DFT results

RPBE-D3//r²SCAN+rVV10 gives CNMe adsorbed on hydroxylated α-Al2O3(0001), with 15.3 bridging OH per nm² (associative (non-dissociative) adsorption at 0.73 nm⁻²) (remark: not checked against measurements) an adsorption energy (negative if bound) of -0.44 eV.
rev-vdW-DF2//r²SCAN+rVV10 gives CF2 on dried a-SiO2, free OH density 1.4 × 10¹⁴ cm⁻², with strained, exposed Si (associative (non-dissociative) adsorption at 0.69 nm⁻²) (remark: the same calculation in r2SCAN+rVV10 missed its lab check; one small patch, and a learned potential made the glass; the surface is metastable, as it has a lower form; at best metastable, as a reacted form is lower in r2SCAN+rVV10) an adsorption energy (negative if bound) of -0.37 eV.
RPBE-D3//r²SCAN+rVV10 gives H2O on OH-terminated Si(111), all top-layer Si dangling bonds capped by OH (associative (non-dissociative) adsorption at 0.87 nm⁻²) (remark: not checked against measurements; an idealized termination) an adsorption energy (negative if bound) of -0.69 eV.
ωB97M-V//r²SCAN+rVV10 predicts that MoCl5 adsorbed on hydroxylated m-HfO2(-111), 2.3 terminal + 2.3 bridging OH nm⁻² (associative (non-dissociative) adsorption at 0.76 nm⁻²) (remark: not checked against measurements; partly dissociated, with a bond stretched by over 18%; a bond of the surface opens) has an adsorption energy (negative if bound) of -3.41 eV.
RPBE//rev-vdW-DF2 predicts that CO adsorbed on Ru(0001) with an O precoverage of 11.8 nm⁻² (slab area 1.02 × 10⁻¹⁴ cm² per cell) (remark: the same calculation in rev-vdW-DF2 missed its lab check on clean surfaces) has an adsorption energy E_ads (negative = bound) of -1.20 eV and a ΔE_ads relative to the clean surface (positive = weaker adsorption) of 0.44 eV.